{"compound": "diamond (C)", "system": "nearest-neighbor O(C)–Be(C) pair, charge -1, spin 1/2, about Cs symmetry, nucleus: Be with 1 O at 1.62 Å and 3 C at 1.64 to 1.65 Å, part of the defect, 2.75 Å from the atom with the most spin", "method": "r2SCAN on HSE06 geometries", "A_iso(⁹Be) [MHz]": -0.22, "axial hyperfine constant (A∥ − a_iso)/2 of the ⁹Be nucleus [MHz]": -0.51, "beryllium-9 nuclear quadrupole coupling constant (NQCC) [MHz]": 1.69, "∫(ρ↑ − ρ↓) dV over the atom's Voronoi cell [electrons]": 0.002}
{"compound": "bare InAs(001)-β2(2×4)", "system": "reaction Sb2(g) → Sb2* (adsorption of a growth species), 2.96 nm² surface cell", "method": "HSE06-D3(BJ)//r2SCAN+rVV10", "remark": "not checked against measurements", "adsorption energy (negative values indicate binding) [eV]": -2.25}
{"compound": "bare CoSi2(111), ending in a Si-Co-Si trilayer", "system": "ordered monolayer of the carboxylic acid C9H18O2 (R-COOH → RCOO* + ½ H2, R = octyl)", "method": "rev-vdW-DF2", "remark": "this kind of calculation missed its lab check; at one density or more, includes a rearrangement of the surface", "molecular areal density of lowest energy per molecule (candidates 3.28, 4.1 and 5.47) [molecules/nm²]": 4.10}
{"compound": "AlMe2(OiPr) adsorbed on bare monoclinic HfO2(001)", "system": "coverage 0.95 per nm², reacted: split into AlC4H10O (on Hf and O) and CH3 (on Hf), 1 Al-C bond opened", "method": "r2SCAN+rVV10", "remark": "not checked against measurements; counts from the monomer, though the vapour can be largely dimers; the surface is metastable, as it has a lower form; other products may be lower", "reactive adsorption energy E_ads vs. gas-phase adsorbate (more negative = stronger binding) [eV]": -4.70}
{"compound": "clean Ir(111)", "system": "surface Ir atom (bonded to 9 Ir, and to I of the adsorbate; 0.1 Å above the adsorbate-free surface's top heavy atom) beside intact adsorbed HI, coverage 0.98 × 10¹⁴ cm⁻²", "method": "r2SCAN ΔSCF on r2SCAN+rVV10 geometries", "remark": "its lab check passed, but had no case like this; at best metastable, as a reacted form is lower", "E_B(Ir 4f7/2) (E_F = 0, calibrated to one experimental line) [eV]": 60.57, "E_B(Ir 4f7/2) − E_B(substrate Ir 4f7/2) [eV]": -0.23, "Ir 4f7/2 CLS in the initial-state approximation, relative to the substrate peak [eV]": -0.31, "Ir 4f7/2 final-state shift vs. the substrate line [eV]": 0.08}
{"compound": "aqueous In-P scission with OH⁻ as the etching species (In(OH)₂(H₂O)-PH₂ cluster for InP)", "system": "microsolvated with 1 extra H2O, 1 mol·L⁻¹ etchant, hydrolysis mechanism", "method": "ωB97M-V/C-PCM//B3LYP-D4", "remark": "this method missed its lab check; includes the metal's uptake of water; the metal may hold too few waters; with so few waters the separated reactants lie too high, so the etchant seems too reactive", "free energy of the pre-reaction complex with respect to the isolated reactants at 25 °C [kJ mol⁻¹]": -84.9, "Gibbs free energy of the 1st TS referenced to reactants at infinite separation, In–P bond cleavage, T = 25 °C [kJ mol⁻¹]": 27.2, "Int free energy relative to the separate reactants at 25 °C (bond broken, no new non-water group on the metal) [kJ mol⁻¹]": 17.7, "G(TS2) − G(separated reactants) for H transfer at 25 °C [kJ mol⁻¹]": 20.2, "ΔG of the product complex vs. separated reactants (25 °C) [kJ mol⁻¹]": -50.9}
{"compound": "underdense amorphous InGaZnO₄ of density 5.53 g/cm³", "system": "In atom (neighbours O at 2.08, 2.13 and 2.26 Å; H at 1.69 Å; nearest metal Ga at 3.37 Å; 1.69 Å from the defect) at an O vacancy with one H 2.7 Å away (charge -1; as H on metal; the missing O was bonded to 2 In and 1 Zn; the metals nearest to the vacant site are Zn at 1.7 Å, In at 1.7 Å, In at 2.3 Å, Zn at 3.2 Å and In at 3.3 Å)", "method": "LAK on r2SCAN geometries", "remark": "such values missed their lab check, which had only other elements; a learned potential made the glass; metals trap two of the electrons, and in HSE06 such forms are almost never as stable as charge +1", "¹¹⁵In NQCC (C_Q) [MHz]": -584, "EFG asymmetry parameter η": 0.55}
{"compound": "interstitial O in amorphous In-Zn oxide (In:Zn = 2:1)", "system": "at a site where it rests at charge 0 as a peroxide ion, with O bonded to In at 2.11 Å, In at 2.23 Å, and O bonded to Zn at 1.97 Å, In at 2.20 Å, Fermi level at the conduction band minimum, against ½O2", "method": "HSE06", "remark": "a learned potential made the glass; not checked against measurements, and a related check on crystals missed; a single hole may be bound too weakly; one site in one model; includes a lasting rearrangement of the glass", "defect formation energy, q = -1 [eV]": 0.24}
{"compound": "elementary step Al(N(CH₃)₂)3* + RuCl₂(CO)₃* → Al(N(CH₃)₂)3Cl* + RuCl(CO)₃* on RuAl(110) with mixed Al/Ru termination", "method": "rev-vdW-DF2", "remark": "the saddle is only one stage's, and another may be higher; a much lower path may exist; DFT didn't follow the whole path", "d(Ru–Cl) at the transition state for the bond being cleaved [angstrom]": 2.40, "Al–Cl distance in the transition state, forming bond [angstrom]": 3.62, "absolute value of the transition-state imaginary frequency, frozen slab [cm⁻¹]": 55, "net charge on the adsorbate at the saddle point (Bader partitioning) [e]": -1.46, "ZPVE correction to the forward barrier height [eV]": 0.05}
{"compound": "Si2CN4", "space_group": "Aea2", "system": "Sr on Si's site", "method": "r2SCAN", "remark": "this charge state isn't settled", "distance between Sr and its nearest neighbor N in the -2 charge state [angstrom]": 2.38, "off-center distance of the Sr dopant, charge state -2 [angstrom]": 1.18}
{"compound": "single Ni adatom on 4H-SiC(0001), with one H on each top Si atom", "method": "HSE06+D3(BJ)//r2SCAN+rVV10", "remark": "the same calculation in r2SCAN+rVV10 missed its lab check on metal adatoms", "adatom adsorption energy, E_ads = E(slab+atom) − E(slab) − E(atom) [eV]": -2.191}
{"compound": "wurtzite GaN", "system": "nearest-neighbor Si(Ga)–Mn(Ga) pair, charge 0, spin 5/2, about Cs symmetry, nucleus: Ga with 4 N at 1.91 to 1.96 Å, 3.2 Å from the atom with the most spin, mean of 2 alike", "method": "r2SCAN on HSE06 geometries", "e²qQ/h for ⁶⁹Ga [MHz]": -10.2, "∫(ρ↑ − ρ↓) dV over the atom's Voronoi cell [electrons]": 0.010}
{"compound": "amorphous In-Ga oxide (In:Ga = 1:5)", "system": "O atom (bonded to 1 In and 2 Ga; 3.66 Å from the defect) at an O vacancy holding two H (charge +2; as one H on metal and a hydroxyl; the missing O was bonded to 1 In and 2 Ga; nearest metals Ga at 1.8 Å, Ga at 1.9 Å, In at 2.3 Å, Ga at 3.1 Å and Ga at 3.3 Å)", "method": "HSE06 on r2SCAN geometries", "remark": "such values missed their lab check; a learned potential made the glass", "oxygen-17 quadrupolar coupling C_Q [MHz]": 5.83}
{"compound": "Si2N2O", "space_group": "Cmc21", "system": "B on Si's site next to C on N's site, charge -1, spin 1/2, about C1 symmetry, nucleus: B with 1 O at 1.49 Å, 2 N at 1.60 Å and 1 C at 1.63 Å, part of the defect, 1.63 Å from the atom with the most spin", "method": "PBEsol on HSE06 geometries", "isotropic component of the boron-11 hyperfine interaction [MHz]": -18.9, "b(¹¹B) (A∥ = a + 2b) [MHz]": 1.55, "¹¹B nuclear quadrupole coupling eQV_zz/h [MHz]": -1.00, "∫(ρ↑ − ρ↓) dV over the atom's Voronoi cell [electrons]": 0.000}
{"compound": "solid Mn(C13H9)(CO)3 (C13H9 has SMILES c1ccc2c(c1)cc1cccc[c-]12)", "system": "molecular crystal, space group P212121, 8 formula units per primitive cell", "method": "rev-vdW-DF2", "crystal density [g cm⁻³]": 1.567, "smallest lattice constant [angstrom]": 8.626, "lattice constant along the cell axis of intermediate length [angstrom]": 10.128, "longest unit-cell edge [angstrom]": 29.516}
{"compound": "amorphous SiO₂ slab bearing 4.1 OH per square nanometer of surface", "system": "band of the O-H stretch of hydrogen-bonded OH bonded to Si (one mode per cell) at the reacting site after the step O-H* + O-HfI3* → (O)2HfI2* + HI (earlier: HfI4 binds at O-H and loses I as HI), cell area 1.5 nm²", "method": "r2SCAN+rVV10", "remark": "one small patch, and a learned potential made the glass; the product may have lower forms", "average length of the stretching bonds [angstrom]": 0.972, "bond-parallel Cartesian force constant k_∥ between the two bonded atoms [eV/Å²]": 44.1, "d(H···O) [angstrom]": 1.80}
{"compound": "gaseous BMe3(NHMe2)", "system": "name: (dimethylamine)trimethylboron", "method": "ωB97M-V//ωB97X-D3(BJ)", "cation energy change on optimisation from the neutral molecule's geometry [eV]": -1.16}
{"compound": "(Zn, Hf) co-doped layered hexagonal GaN with 8.33% Zn and 8.33% Hf on the cation sites, layers held flat", "system": "in-plane cell vectors of the wurtzite phase's (0001) plane scaled by -2% biaxial strain, one special quasi-random Ga₄₀Zn₄Hf₄N₄₈ cell", "method": "LDA", "remark": "not checked against measurements", "a-axis lattice parameter [angstrom]": 3.129, "lattice parameter c [angstrom]": 5.224}
{"compound": "homogeneous gas-phase step Sb(N(CH₃)₂)3 + NH₂ ⟶ NH₃ + Sb(CH₃NCH₂)(N(CH₃)₂)2", "method": "transition-state theory with Eckart tunneling on PW6B95-D3(BJ)//ωB97X-D3(BJ)", "log10 rate constant (cm3 molecule-1 s-1, 100 °C, high-P limit)": -13.2, "log10 rate constant (cm3 molecule-1 s-1, 200 °C, high-P limit)": -13.2, "log10 rate constant (cm3 molecule-1 s-1, 300 °C, high-P limit)": -13.1, "log10 rate constant (cm3 molecule-1 s-1, 400 °C, high-P limit)": -13.1}
{"compound": "loss of the acetylacetonate ligand from Rh(acac)(CO)₂* to give Rh(CO)₂* + acac* on Rh(211) bearing 5.6 preadsorbed Al per nm²", "system": "1.78 nm² cell, acac: acetylacetonate", "method": "harmonic transition-state theory on RPBE//rev-vdW-DF2", "remark": "it may split as it lands; the barrier may be too high, as the path starts above the reactants' lowest state; may be too fast, as any rise to the separated fragments isn't counted; further bonds break past the saddle", "log10(k_f/s⁻¹) at 200 °C": 0.9, "log10(k_f/s⁻¹) at 300 °C": 3.3, "log10(k_f/s⁻¹) at 400 °C": 5.0}
{"compound": "a-InGaZnO (In:Ga:Zn = 1:4:1)", "system": "O atom (bonded to 2 Ga and 1 Zn at 1.82 to 2.08 Å), defect-free, melt-quenched sample 8", "method": "LAK on r2SCAN geometries", "remark": "such values missed their lab check; a learned potential made the glass; the sign means little, as η is near 1", "oxygen-17 quadrupolar coupling C_Q [MHz]": -3.64}
{"compound": "slab of Si(110) whose top-layer atoms are each capped with one H", "system": "etch step (*Si)Si(OH)3 + H2O(g) → *SiH + Si(OH)4(g) (H2O breaking the last Si-Si back bond; once the site has reacted with 2 H2O), 1.25 nm² surface cell", "method": "r2SCAN+rVV10", "remark": "this method missed its lab check on barriers", "energy barrier from the adsorbed reactants to the transition state [eV]": 1.14, "transition-state energy minus the sum of the isolated reactant energies [eV]": 0.63}
{"compound": "borophosphosilicate glass with three B and two P to 14 Si (modelled as Si28B6P4O75)", "system": "reaction Si-O + HCl → Si-Cl + H-O of one molecule with one Si-O bond, at one 1.62 Å bond picked for a low transition state, with the attacked Si bonded to 4 O, and the leaving O to 2 Si at an angle of 137° to the bond", "method": "transition-state theory on r2SCAN+rVV10", "remark": "not checked against measurements; the glass is a bond-switching model; may be several orders of magnitude too high; rough, as the saddle's unstable mode wasn't resolved; a higher saddle may lie on the way; no tunnelling or back reaction", "intrinsic rate constant at 25 °C with the molecule in place at the bond (log10 of the value in s⁻¹)": -11.1, "log10 of the number of reactions per bond per second at 25 °C when equilibrated with the gas at 1 bar": -11.1}
{"compound": "CuAu-I ordered InGaAs2", "space_group": "P-4m2", "system": "S on As's site next to a vacancy of As, In and Ga in alternate (001) planes (the real alloy is mostly random), charge 0", "method": "r2SCAN", "remark": "such values missed their lab check, which had only other elements; one k-point can split like atoms by about 0.3 eV", "initial-state shift in Ga 2p core-electron binding energy (ΔCEBE) from its perfect-crystal value, for a single atom 4.5 Å from the defect center [eV]": 0.24, "initial-state shift in In 3d core-electron binding energy (ΔCEBE) from its perfect-crystal value, for a single atom 4.6 Å from the defect center [eV]": -0.18, "initial-state shift in In 3d core-electron binding energy (ΔCEBE) from its perfect-crystal value, for a single atom 4.7 Å from the defect center [eV]": 0.16}